Simulation summary

the gas-phase dissociative ionization e⁻ + Y(allyl)3 → Y(allyl)2⁺ + allyl + 2 e⁻ by r2SCAN-D4//ωB97X-D3(BJ) (remark: not checked against measurements) → minimum energy thermochemically required for the reaction at 0 K 8.05 eV
orthorhombic Sb$_2$Se$_3$ in Pnma, no. 62, interstitial magnesium atom, using elemental reference phases for the atomic chemical potentials by HSE06 (remark: a lower state may be missing; not checked against measurements) → formation energy for E$_F$ in the middle of the band gap -1.43 eV, q minimizing the formation energy E$_f$(q) at E$_F$ = E$_g$/2 above the VBM 2 e, E$_f$(q = +2, E$_F$ = E$_{VBM}$) -2.87 eV
Cl in place of Co at the CoSi(001) (B20)/Ta(110) (bcc) coincidence interface, Co-site substitution (most open site), one solute atom every 1.15 nm², 6:15 lattice match of surface cells, rotated 1°, Ta under 2.7% and -3.2% strain by r²SCAN (remark: not checked against measurements; an idealized interface, with no sites tried inside the Ta; r2SCAN probably overstates its magnetism; the host has moments that may be an artifact; the interface was relaxed in a higher electronic state; the solute relaxes over 1 Å off that site) → impurity segregation energy with respect to a substitutional lattice site in bulk CoSi (negative if bound) -3.90 eV
Rh-doped Cu Σ5 (310)[001] symmetric tilt grain boundary (fcc), solute swapped for a Cu atom 1.6 Å from the plane of the boundary, one per 0.81 nm² of boundary area by r²SCAN (remark: this method missed its lab check) → E$_{seg}$ vs. substitutional solute in bulk Cu (E$_{seg}$ < 0: segregation favored) 0.03 eV
CuAu-I ordered InGaAs2 in P-4m2, Cr on Ga's site, an ordered alloy, in its lowest form at each charge by HSE06 (remark: not checked against measurements) → trap level E$_t$ − E$_v$ (-/0) 0.37 eV, pressure coefficient of the energy separation from the VBM up to the (0/-1) level 15 meV/GPa, pressure derivative of the (0/-1) level depth below the conduction-band minimum 88 meV/GPa
the gas-phase protolysis Al(CH3CH(CH3)O)(CH3)2 + HBr → Al(CH3)2Br + CH3CH(CH3)OH by PW6B95-D3(BJ)//ωB97X-D3(BJ) → ΔH$_r$(T = 298 K) -28.0 kJ mol⁻¹
one Mg adatom at the A step of Ni(111), the step with a square microfacet by transition-state theory on r2SCAN+rVV10 with RPBE's prefactor (remark: this method missed its lab check on barriers) → jump rate per path over the step edge to the lower terrace at 25 °C 1700 s⁻¹, jump rate per path over the step edge to the lower terrace at 100 °C 120000 s⁻¹, jump rate per path over the step edge to the lower terrace at 250 °C 1.5e+07 s⁻¹, jump rate per path over the step edge to the lower terrace at 400 °C 2.2e+08 s⁻¹
amorphous In-Ga-Zn oxide (In:Ga:Zn = 3:1:1), O atom (neighbours Zn at 2.07 Å (which has 4 O), In at 2.10 Å (5 O), In at 2.27 Å (4 O), In at 2.29 Å (6 O); 1.7 Å from the defect) at an O vacancy (charge +2; the missing O was bonded to 2 In and 2 Zn; nearest metals In at 2.0 Å, In at 2.2 Å, Zn at 2.6 Å, Zn at 2.9 Å and Zn at 3.1 Å) by LAK with a full core hole on r2SCAN geometries (remark: such values missed their lab check; a learned potential made the glass; includes a lasting rearrangement of the glass) → O K-edge XAS onset shift vs. the same atom in the defect-free structure -0.43 eV, shift of the intensity-weighted mean energy of the O K-edge absorption vs. the same atom with the defect absent -0.17 eV
rhodium (100) surface, bare before adsorption, with 7.0 × 10¹⁴ N atoms/cm² adsorbed, 1.15 nm² supercell by r2SCAN+rVV10 (remark: from a provisional projection; its electronic state is in doubt; r2SCAN+rVV10's magnetism here may be an artefact) → mean ICOHP of the intact Rh–Rh back bonds before modification, for surface Rh bonded to 2 N of the added atoms -1.33 eV, mean ICOHP of the intact Rh–Rh back bonds after modification, for surface Rh bonded to 2 added N -0.94 eV
WSe$_2$, primary knock-on selenium atom, 2H stacking, CN = 3 (W), 150-atom cell, 0 K, cell parameters from r2SCAN+rVV10, launched in the [-1 0.04 0.96 0.42] direction, 4° off the nearest bond, miss distance 0.2 Å from the W atom 2.5 Å in front, one MD trajectory, 35.7 eV PKA by r2SCAN molecular dynamics → E$_{pot}$(t = 694.97 fs) − E$_{pot}$(perfect crystal) 19.40 eV, E$_{pot}$(t = 1040.55 fs) − E$_{pot}$(perfect crystal) 17.43 eV
Al(CH$_2$CHCH$_2$) adsorbed on the (10$\bar{1}$1) facet of Ni$_2$Al$_3$ with Al as the terminating layer by rev-vdW-DF2 (remark: this method missed its lab check) → energy of formation from Al(s), CH$_4$(g) and H$_2$(g) 2.19 eV
bare CoSi2(111), ending in a Si-Co-Si trilayer, ordered monolayer of the amine C8H19N (R-NH2 → RNH2*, R = octyl) by BEEF-vdW on rev-vdW-DF2 geometries (remark: not checked against measurements; a small difference, which magnifies errors; at one density or more, not every molecule is bonded to the surface) → differential reaction energy per molecule from 3.28 to 4.10 molecules/nm² (negative = favorable) -0.9 eV, differential reaction energy per molecule from 4.10 to 5.47 molecules/nm² (negative = favorable) 2.4 eV